First-principles data

We ran LDA (VWN) on HfRuRhGa (space group #216) (+1.5% isotropic strain within the (001) plane) and found that its mean density of states in a window of roughly ±0.2 eV centred on EF is 0.111 states/eV per atom.